- ferroelectric Pca2_1 Hf0.5Zr0.5O2(001) film sandwiched between Mo(110) electrodes under short-circuit conditions, 8 cation planes thick, ordered alloy, bcc Mo strained to fit the film, abrupt single-domain model, polarization counted from cubic fluorite, with 1/2 N added for each outermost cation at its top interface, polarized toward the top interface: TASK on r²SCAN+rVV10 geometries (remark: the same calculation in HSE06 missed its lab check) electron barrier Φe at the interface with negative bound polarization charge 1.96 eV, electron Schottky barrier height with polarization pointing toward the interface 1.90 eV, p-type SBH (polarization away from the interface) 3.39 eV, φBp at the interface where P points from the film into the electrode 3.45 eV
- gaseous SiH(NHMe2), name: (dimethylamine)hydridosilicon: ωB97M-V//ωB97X-D3(BJ) (remark: not checked against measurements) adiabatic EA (anion relaxes to weakly associated fragments) 0.14 eV
- monoclinic ZrO2 (space group P21/c), Cl on O's site next to interstitial H, charge 0, at a 3-fold site of O, C1 symmetry, local vibrational mode: the highest of 3: RPBE at r²SCAN's lattice ω_harm (72-site cell, 1 k-point) 1500 cm^-1
- dissociative electron capture by gaseous SiF2BrI to give SiF2I⁻ and atomic bromine: CCSD(T)//ωB97X-D3(BJ) (remark: not checked against measurements) thermodynamic threshold (T = 0 K) 1.13 eV
- the aqueous cleavage of the Si-N bond of Si(OH)3-NH2 (a cluster model of silicon nitride) by NH2O⁻, 3 further explicit waters, etchant at 1 mol/L, associative path: r²SCAN-D4/SMD//B3LYP-D4 (remark: this method missed its lab check) ΔG(separated reactants → reactant complex) at 25 °C -24.3 kJ/mol, Gibbs free energy of the first transition state (Si-O bond formation) relative to the separated reactants at 25 °C 13.7 kJ/mol, relative Gibbs energy of intermediate 1 (adduct, 25 °C, separated reactants = 0) 7.7 kJ/mol, TS2 free energy referenced to the free reactants (H-transfer step, T = 25 °C) 14.9 kJ/mol, ΔG(separated reactants → adduct Int2) at 25 °C -3.6 kJ/mol, relative Gibbs energy of the third transition state (hydrogen transfer, 25 °C, separated reactants = 0) -4.5 kJ/mol
- Al substituting for Ga near the a-Al2O3/a-InGa3Zn2O8 interface, 2.1 Å into the amorphous InGa3Zn2O8 from interface 1: HISS (remark: one site in one model; shallow levels aren't counted) stable defect charge from VBM to CBM of amorphous InGa3Zn2O8 0.00 e
- PtSe2/Ga2S3 heterobilayer with polar α-In2Se3-type Ga2S3, 1×1 on 1×1 cells, the polar layer strained to fit, the polar layer's dipole away from PtSe2, which lies on its sixfold side: r²SCAN+rVV10 (remark: not checked against measurements) interlayer E_bind 17.85 meV Å⁻², vertical separation between the closest atomic planes of neighboring layers 3.010 Å, V(top vacuum) − V(bottom vacuum) -1.533 V, number of electrons transferred per unit area from the polar layer to PtSe2 0.66 ×10¹² cm⁻²
- bare W(110), tetrakis(dimethylamido)hafnium adsorbed on a full inhibitor layer of benzenethiol (bound by PhSH → C6H5* + S* + ½ H2; 2.0 per nm²), 1.48 nm² cell, gas at 10 Pa: transition-state theory on r²SCAN+rVV10 (remark: not checked against measurements; with estimated vibrations) base-10 logarithm of the equilibrium fractional coverage of the intact adsorbate at 250 °C, without reactions -6.4
- bare Cu(111) surface, ordered monolayer of the alkyne C8H6 (R-C≡CH → RCC* + ½ H2, R = phenyl), 4.55 molecules per nm², 2 per cell: rev-vdW-DF2 (remark: not checked against measurements) reaction energy per molecule relative to the uncoated surface and gas-phase molecules (negative = favorable) -1.05 eV, areal reaction energy ΔE/A (uncoated surface and gas as reference, ΔE < 0 favorable) -4.8 eV/nm², bare-substrate work function 5.07 eV
- a-InGaO (In:Ga = 1:5), O atom (bonded to 1 In and 2 Ga; 1.58 Å from the defect) at interstitial H (charge -1; as a hydroxyl; nearest metals Ga at 2.3 Å, Ga at 2.4 Å, In at 2.6 Å, Ga at 2.8 Å and Ga at 3.0 Å): DFT-r2SCAN (remark: such values missed their lab check; a learned potential made the glass; metals trap two of the electrons, and in HSE06 such forms are almost never as stable as charge +1) ¹⁷O C_Q 3.37 MHz, quadrupolar asymmetry parameter ηQ 0.48
- GeH4 on a (2×1)-O overlayer at threefold hollows on Mo(110), θ_O = 1/2 ML, coverage 0.89 per nm², reacted: split into GeH3 (on Mo) and H (on Mo), 1 Ge-H bond opened: RPBE (remark: not checked against measurements; other products may be lower) reactive adsorption energy E_ads vs. gas-phase adsorbate (more negative = stronger binding) -0.55 eV
- the gas-phase reaction GeMe3(NHMe) → GeHMe3 + HN=CH2: ωB97M(2)//PBE0-D3(BJ) (remark: not checked against measurements) molar enthalpy of reaction, Δ_rH_m, at 298 K 117.7 kJ/mol
- ordered Hf0.5Zr0.5O2 (space group Pc, #7), La atom occupying a Hf lattice site (LaHf), polar orthorhombic phase, Hf and Zr in alternate (001) planes, charge -1, atom: O with 2 Zr at 2.11 to 2.24 Å, 1 Hf at 2.15 Å and 1 La at 2.43 Å, 2.4 Å from the defect: PBEsol ΔSCF on r²SCAN geometries (remark: such values missed their lab check) O 1s core-level shift relative to the same site in the perfect crystal -0.46 eV, ΔEB(O 1s) relative to the perfect-crystal O site average -0.23 eV
- Ni-doped stepped Rh(211) (one dopant atom on the Rh site 4.5 Å below the surface): RPBE on rescaled rev-vdW-DF2 geometries (remark: the same calculation in rev-vdW-DF2 missed its lab check on pure metals) substitutional formation energy referenced to ferromagnetic solid Ni and to solid Rh 0.19 eV
- B1 MgO, O vacancy (VO), charge +1, spin 1/2, about Oh symmetry, nucleus: O with 6 Mg at 2.08 to 2.14 Å, 2.08 Å from the atom with the most spin, mean of 12 alike: DFT-HSE06 p-projected spin magnetization within the atom's PAW sphere 0.013 electrons
- a-InGaZnO4 at a low density of 5.53 g/cm³, Zn atom (neighbours O at 1.92, 1.99, 2.02 and 2.22 Å; nearest metal In at 2.95 Å), defect-free, quenched sample 2: LAK ΔSCF on r²SCAN geometries (remark: not checked against measurements; a learned potential made the glass) Zn 2p chemical shift in binding energy, referenced to the average of all Zn sites in the defect-free film 0.01 eV
- alpha-MoSi2, Au atom occupying a Mo lattice site (AuMo): RPBE (remark: not checked against measurements) lowest principal elastic dipole moment (positive sign: defect expands the lattice) 4.3 eV, P2, elastic dipole tensor eigenvalue with P1 ≤ P2 ≤ P3 (positive for expansion) 10.5 eV, highest principal component of the elastic dipole tensor, P_max (positive for expansion of the host) 10.5 eV
- abstraction WBr5(g) + H(g) → WBr4(g) + HBr(g): r²SCAN-D4//ωB97X-D3(BJ) (remark: the same calculation in ωB97M-V missed its lab check on transition metals' reaction enthalpies; strong spin-orbit coupling is left out) H(products) − H(reactants) at 298 K -170.1 kJ/mol
- Sn(NMe2)4 adsorbed on amorphous HfO2 with 6.7 OH per nm², coverage 0.84 per nm², intact: ωB97M-V//r²SCAN+rVV10 (remark: not checked against measurements; one small patch, and a learned potential made the glass; at best metastable, as a reacted form is lower in r2SCAN+rVV10; a bond of the surface opens) energy of adsorption, negative when adsorption is favorable -1.83 eV
- individual Ti adatom on the Ru(0001) slab with all fcc sites occupied by H atoms: r²SCAN+rVV10 (remark: it has partly or wholly broken a bond of the surface) minimum adatom–H distance at the TS of the lowest-barrier hop 1.76 Å, vertical distance above the clean surface's outermost atom at the saddle of the minimum-barrier hop 0.89 Å, net Bader charge at the saddle point of the lowest-energy hopping path 1.54 e, unsigned Hirshfeld spin moment of the adatom in the transition state for the easiest hop 0.00 Bohr magnetons
- Al adatom layer on Al-terminated Al3Ta(110), 1.4 nm² cell: RPBE//rev-vdW-DF2 (remark: not checked against measurements; lies above a mixture of thinner and denser layers in rev-vdW-DF2) average formation energy per adsorbate with respect to solid Al, 15.1 adsorbates/nm² 0.04 eV
- splitting of AlH(CH3)2F* into AlH(CH3)F* and CH3* on the Al3Ti(110) surface with aluminum as the outermost layer: optB88-vdW//rev-vdW-DF2 (remark: this method puts whole depositions too far uphill) surface reaction energy ΔE, each adsorbate in its own cell 0.06 eV
- I⁻ production by DEA to gas-phase CI3 with CI2 as the neutral fragment: PBE0-D3(BJ)//ωB97X-D3(BJ) (remark: not checked against measurements) thermodynamic threshold (T = 0 K) -0.88 eV
- PtSi (space group Pnma, #62), Si vacancy (VSi): PBEsol + dilute-defect thermodynamics (remark: not checked against measurements; the crystal distorts easily, so it may depend on the cell) E_f,eff (low T, stoichiometric composition) 0.48 eV
- a-SiO2 with an OH site density of 4.1 sites/nm², reaction Ru(dmbd)(CO)3 → Ru(dmbd)(CO)2* + CO (Ru(dmbd)(CO)3 = tricarbonyl(2,3-dimethylbutadiene)ruthenium) at a full inhibitor layer of trimethoxy(propyl)silane (bound by Si(nPr)(OMe)3 + H* → SiC5H13O2* + CH4O; 2.8 per nm²), 1.45 nm² cell, gas at 10 Pa: transition-state theory on optB88-vdW//r²SCAN+rVV10 (remark: not checked against measurements; from a constrained structure, not a true saddle; one patch of a glass that a learned potential made; the final products' energy is unknown; the slab has a lower form; with estimated vibrations) base-10 logarithm of the per-site net rate in s⁻¹ at 150 °C, assuming no competing reactions -54.1, base-10 logarithm of the per-site net rate in s⁻¹ at 250 °C, assuming no competing reactions -44.5, base-10 logarithm of the per-site net rate in s⁻¹ at 350 °C, assuming no competing reactions -37.9
- the reaction SiF2I* → SiFI* + F* on Si-terminated tetragonal WSi2(112): rev-vdW-DF2 stretched Si-F bond length in the TS geometry (bond breaking) 1.76 Å, ν_imag of the transition state (magnitude, slab frozen) 6 cm^-1, q_Bader(ads) at the TS -0.46 e, E_ZPE(TS) − E_ZPE(IS) -0.02 eV
- hexagonal La2O3, O vacancy (VO), charge -2, spin 1, on the O site with 4 La at a mean 2.39 Å, about C3v symmetry, nucleus: O with 4 La at 2.31 to 2.44 Å, 2.42 Å from the atom with the most spin, mean of 3 alike: r²SCAN on HSE06 geometries ¹⁷O CQ 1.11 MHz, net unpaired spin inside the atomic Voronoi polyhedron 0.128 electrons
- Ni2Al3 (space group P-3m1, #164), (10-11) surface plane, outer planes as cut: Al/Al2/Ni/Ni at depths of 0.0/0.1/1.4/1.5 Å, axes: 4.0 × 4.0 × 4.9 Å: rev-vdW-DF2 (remark: not checked against measurements) electron work function 3.86 eV
- TiN(100) (clean surface), reaction Mo(cht)(CO)3 → Mo(cht)(CO)2* + CO* (Mo(cht)(CO)3 = tricarbonyl(cycloheptatriene)molybdenum) at a full inhibitor layer of acetic acid (bound by AcOH → C2H3O2* + ½ H2; 5.6 per nm²), less one molecule per cell,, 1.78 nm² cell: r²SCAN+rVV10 (remark: not checked against measurements) reaction energy before product desorption, relative to the separated reactants -0.28 eV
- Bi-doped 3C-SiC (F-43m) with 6.25% of the Si sites substituted (3.0×10²¹ cm⁻³), periodic array of neutral dopants, at the undoped r2SCAN lattice, no spin-orbit coupling: HSE06 on r²SCAN geometries (remark: not checked against measurements) rigid-band EF − E_CBM of the pure host at equal electron concentration 0.983 eV, N(EF) of the undoped host with rigid bands filled to the same electron concentration 5.4e+21 per eV per cm³
- Ag adatom on free-standing 1L 1H-MoS2 with a MoS6 nanopore (one Mo and all six S bonded to it absent), where it lands, in a periodic sheet of 74 atoms: HSE06+rVV10 on r²SCAN+rVV10 geometries absolute HOMO level on the vacuum scale, atom side -6.11 eV, lowest unoccupied molecular orbital (LUMO) energy with respect to the vacuum on the atom's side of the sheet -5.53 eV
- c-BAs, interstitial Si (Si_i): DFT-r2SCAN (remark: the spin is unsure; a lower state may be missing) number of unpaired electrons per defect of charge +2 0.0, number of unpaired electrons per defect of charge 0 0.0, number of unpaired electrons per defect of charge -1 1, m_loc(Si), q = -1, PAW-sphere projection -0.01 Bohr magnetons